{"formula": "O(2×2)/Ru(0001) surface with hcp-site O at 1/4 ML coverage", "case": "C atom (bonded to 2 H, N and C; one of 2 alike) of intact adsorbed HNEt2, coverage 0.99 per nm²", "xc": "RPBE ΔSCF on r2SCAN+rVV10 geometries", "remark": "its lab check passed, but had no case like this", "core-level C 1s binding energy (from the Fermi level, calibrated to one measured line) [eV]": 285.46}
{"formula": "hydroxylated monoclinic ZrO2(-111) surface (4.5 bridging OH/nm²)", "case": "C atom (bonded to 2 H, C and Zn) of intact adsorbed ZnEt2, coverage 0.75 per nm²", "xc": "HSE06 ΔSCF on r2SCAN+rVV10 geometries", "remark": "its lab check passed, but had no case like this; a bond of the surface opens", "core-level C 1s binding energy (from the vacuum level of the adsorbate-free surface, calibrated to one measured line) [eV]": 287.97}
{"formula": "bare Mo(110)", "case": "C atom (bonded to 3 H, and to 2 Mo of the surface) of intact adsorbed AlHMe2, coverage 0.89 per nm²", "xc": "RPBE ΔSCF on r2SCAN+rVV10 geometries", "remark": "its lab check passed, but had no case like this; partly dissociated, with a bond stretched by over 18%; at best metastable, as a reacted form is lower", "core-level C 1s binding energy (from the Fermi level, calibrated to one measured line) [eV]": 284.12}
{"formula": "clean monoclinic HfO2(001) surface", "case": "C atom (bonded to O and Mo, and to O of the surface) of intact adsorbed Mo(CO)6, coverage 0.95 per nm²", "xc": "r2SCAN ΔSCF on r2SCAN+rVV10 geometries", "remark": "its lab check passed, but had no case like this; the surface is metastable, as it has a lower form; a bond of the surface opens", "core-level C 1s binding energy (from the vacuum level of the adsorbate-free surface, calibrated to one measured line) [eV]": 292.59}
{"formula": "hydroxylated hexagonal La2O3(0001), with 10.0 OH per nm²", "case": "C atom (in C4H10Al; bonded to 2 H, C and Al; one of 2 alike) of the adsorbed product of the step O-H* + AlEt3 → O-AlEt2* + C2H6, coverage 0.83 per nm²", "xc": "r2SCAN ΔSCF on r2SCAN+rVV10 geometries", "remark": "its lab check passed, but had no case like this; one of several forms of this termination; the surface is metastable, as it has a lower form; the product may have lower forms; a little less sure, as it converged slowly", "core-level C 1s binding energy (from the vacuum level of the adsorbate-free surface, calibrated to one measured line) [eV]": 287.40}
{"formula": "(0001) surface of β-Si3N4 with OH and NH coverages of 6.0 and 6.0 nm⁻²", "case": "C atom (in C11H24HfN3; bonded to 3 H and N; one of 6 alike) of reacted HfCp(NMe2)3 (turned into C11H24HfN3 (with H from the slab, on O)), coverage 0.67 per nm²", "xc": "HSE06 ΔSCF on r2SCAN+rVV10 geometries", "remark": "its lab check passed, but had no case like this; the surface is metastable, as it has a lower form; other products may be lower", "core-level C 1s binding energy (from the vacuum level of the adsorbate-free surface, calibrated to one measured line) [eV]": 290.72}
{"formula": "bare GaN(10-10)", "case": "C atom (in C4H13N2Si; bonded to 3 H and N; C-N 1.49 Å; one of 2 alike) of reacted SiH(NMe2)3 (split into C4H13N2Si (on Ga and N) and C2H6N (on Ga)), coverage 1.01 per nm²", "xc": "r2SCAN ΔSCF on r2SCAN+rVV10 geometries", "remark": "its lab check passed, but had no case like this; other products may be lower", "core-level C 1s binding energy (from the vacuum level of the adsorbate-free surface, calibrated to one measured line) [eV]": 291.06}
{"formula": "Si(110), with one H on each top Si atom", "case": "C atom (in CH3O2; bonded to 2 H and 2 O) of reacted HCOOH (turned into CH3O2 (with H from the slab, on Si)), coverage 0.80 per nm²", "xc": "HSE06 ΔSCF on r2SCAN+rVV10 geometries", "remark": "other products may be lower", "core-level C 1s binding energy (from the vacuum level of the adsorbate-free surface, calibrated to one measured line) [eV]": 292.67}
{"formula": "amorphous Ta2O5 with 4.7 OH per nm²", "case": "C atom (bonded to H and 2 C; one of 5 alike) of intact adsorbed aniline, coverage 0.79 per nm²", "xc": "PBEsol ΔSCF on r2SCAN+rVV10 geometries", "remark": "its lab check passed, but had no case like this; one small patch, and a learned potential made the glass; the surface is metastable, as it has a lower form", "core-level C 1s binding energy (from the vacuum level of the adsorbate-free surface, calibrated to one measured line) [eV]": 289.50}
{"formula": "bare Cu(110)", "case": "C atom (in C3H9Si; bonded to 3 H and Si; one of 3 alike) of the adsorbed product of the step SiMe3(NMe2) → SiMe3* + NMe2*, coverage 0.93 per nm²", "xc": "PBEsol ΔSCF on r2SCAN+rVV10 geometries", "remark": "its lab check passed, but had no case like this; the product may have lower forms", "core-level C 1s binding energy (from the Fermi level, calibrated to one measured line) [eV]": 283.75}
{"formula": "bare (111)-oriented iridium surface", "case": "C atom (bonded to 3 H and Al; C-Al 1.94 Å) of intact adsorbed AlHMe2, coverage 0.98 per nm²", "xc": "RPBE ΔSCF on r2SCAN+rVV10 geometries", "remark": "its lab check passed, but had no case like this; at best metastable, as a reacted form is lower", "core-level C 1s binding energy (from the Fermi level, calibrated to one measured line) [eV]": 283.35}
{"formula": "α-cristobalite SiO2 (101) with silanol number α_OH = 4.9 nm⁻² (single silanols)", "case": "C atom (bonded to 3 H and C; one of 9 alike) of intact adsorbed Al(tBu)3, coverage 0.61 per nm²", "xc": "PBEsol ΔSCF on r2SCAN+rVV10 geometries", "remark": "its lab check passed, but had no case like this", "core-level C 1s binding energy (from the vacuum level of the adsorbate-free surface, calibrated to one measured line) [eV]": 289.25}
{"formula": "clean α-Al2O3(0001)", "case": "C atom (in CO; bonded to O, and to Al of the surface) of the adsorbed product of the step CCTBA → CO* + C11H10Co2O5* (CCTBA dissociates at its Co-C bond), coverage 0.73 per nm²", "xc": "r2SCAN ΔSCF on r2SCAN+rVV10 geometries", "remark": "its lab check passed, but had no case like this; the product may have lower forms; less sure, as electrons probably drifted into a level that the hole pulls down; functionals disagree widely", "core-level C 1s binding energy (from the vacuum level of the adsorbate-free surface, calibrated to one measured line) [eV]": 293.37}
{"formula": "bare Cu2O(111)", "case": "C atom (bonded to 3 H and Si; one of 3 alike) of intact adsorbed SiMe3Cl, coverage 0.81 per nm²", "xc": "PBEsol ΔSCF on r2SCAN+rVV10 geometries", "remark": "its lab check passed, but had no case like this; another termination may be more stable; the surface is metastable, as it has a lower form; includes a rearrangement of the slab; at best metastable, as a reacted form is lower", "core-level C 1s binding energy (from the vacuum level of the adsorbate-free surface, calibrated to one measured line) [eV]": 289.77}
{"formula": "bare (111)-oriented aluminum surface", "case": "C atom (in CO; bonded to O, and to 3 Al of the surface) of the adsorbed product of the step Co(C5H5)(CO)* → Co(C5H5)* + CO* (earlier: CoCp(CO)2 dissociates at its bond to CO), coverage 0.91 per nm²", "xc": "PBEsol ΔSCF on r2SCAN+rVV10 geometries", "remark": "its lab check passed, but had no case like this; the product may have lower forms", "core-level C 1s binding energy (from the Fermi level, calibrated to one measured line) [eV]": 284.71}
{"formula": "bare (111)-oriented palladium surface", "case": "C atom (in C2H6Al; bonded to 3 H and Al) of the adsorbed product of the step AlMe3 → AlMe2* + Me*, coverage 0.95 per nm²", "xc": "PBEsol ΔSCF on r2SCAN+rVV10 geometries", "remark": "its lab check passed, but had no case like this; the product may have lower forms", "core-level C 1s binding energy (from the Fermi level, calibrated to one measured line) [eV]": 283.32}
{"formula": "fluorinated wurtzite ZnO(10-10) with 11.9 F per nm²", "case": "C atom (in C5H7O2; bonded to H and 2 C) of reacted acetylacetone (enol) (split into C5H7O2 (on Zn) and H (on O)), coverage 0.75 per nm²", "xc": "r2SCAN ΔSCF on r2SCAN+rVV10 geometries", "remark": "its lab check passed, but had no case like this; the surface is metastable, as it has a lower form; other products may be lower", "core-level C 1s binding energy (from the vacuum level of the adsorbate-free surface, calibrated to one measured line) [eV]": 290.44}
{"formula": "anatase TiO2(001) hydroxylated to 4.7 terminal OH groups/nm²", "case": "C atom (bonded to 2 H, N and C; one of 3 alike) of intact adsorbed NEt3, coverage 0.78 per nm²", "xc": "HSE06 ΔSCF on r2SCAN+rVV10 geometries", "remark": "the real surface's full reconstruction is left out; at best metastable, as a reacted form is lower", "core-level C 1s binding energy (from the vacuum level of the adsorbate-free surface, calibrated to one measured line) [eV]": 290.86}
{"formula": "amorphous Al2O3 between Mo(110) electrodes with 6.2 more O per nm²", "case": "added C atom (bonded to 5 Mo at 1.97 to 2.18 Å; in the electrode's outer plane) at interstitial C (in the electrode's outer plane) in a stack", "xc": "LAK ΔSCF on r2SCAN geometries", "remark": "atoms' shifts narrowly missed their lab check; one small model of the interface; the stack has a lower, rebuilt form; includes a wider rearrangement of the stack; the oxide's binding energies are probably too high", "core-level C 1s binding energy (from the Fermi level, calibrated to one measured line) [eV]": 282.56}
{"formula": "clean c-TaN(100) with a distorted structure", "case": "C atom (bonded to 2 H, C and S) of intact adsorbed BuSH, coverage 0.65 per nm²", "xc": "r2SCAN ΔSCF on r2SCAN+rVV10 geometries", "remark": "its lab check passed, but had no case like this; the thin slab distorts; the surface is metastable, as it has a lower form; the slab is probably too thin, so it may be 0.4 eV off", "core-level C 1s binding energy (from the Fermi level, calibrated to one measured line) [eV]": 286.26}
{"formula": "clean (100) surface of TiN", "case": "C atom (in CH3O; bonded to 3 H and O) of the adsorbed product of the step MeOH → OMe* + H* (MeOH dissociates at a bond to H), coverage 0.86 per nm²", "xc": "PBEsol ΔSCF on r2SCAN+rVV10 geometries", "remark": "its lab check passed, but had no case like this; the program warned about the relaxation's electronic state; the product may have lower forms; the hole is probably overscreened in this small cell", "core-level C 1s binding energy (from the Fermi level, calibrated to one measured line) [eV]": 286.65}
{"formula": "bare Ni(111)", "case": "C atom (in C6H18N3Ti; bonded to 3 H and N; one of 6 alike) of the adsorbed product of the step Ti(NMe2)4 → Ti(NMe2)3* + NMe2*, coverage 1.20 per nm²", "xc": "r2SCAN ΔSCF on r2SCAN+rVV10 geometries", "remark": "its lab check passed, but had no case like this; the product may have lower forms; the hole is probably overscreened in this small cell; a charge-transfer final state, so the main line may lie higher", "core-level C 1s binding energy (from the Fermi level, calibrated to one measured line) [eV]": 286.07}
{"formula": "bare (110)-oriented tungsten surface", "case": "C atom (bonded to H and 2 C; one of 2 alike) of intact adsorbed MgCp2, coverage 0.88 per nm²", "xc": "RPBE ΔSCF on r2SCAN+rVV10 geometries", "remark": "its lab check passed, but had no case like this; partly dissociated, with a bond stretched by over 18%", "core-level C 1s binding energy (from the Fermi level, calibrated to one measured line) [eV]": 284.27}
{"formula": "bare CoSi2(111), ending in a Si-Co-Si trilayer", "case": "C atom (bonded to H and 2 C; one of 3 alike) of intact adsorbed NiCp2, coverage 0.91 per nm²", "xc": "PBEsol ΔSCF on r2SCAN+rVV10 geometries", "remark": "its lab check passed, but had no case like this; partly dissociated, with a bond stretched by over 18%", "core-level C 1s binding energy (from the Fermi level, calibrated to one measured line) [eV]": 283.83}